r2SCAN meta-GGA run on trigonal Li3TbAs2 (space group P-3m1) (remark: 4f levels left out) finished: energy above hull = 0.0 meV/atom, density = 5.21 g/cm³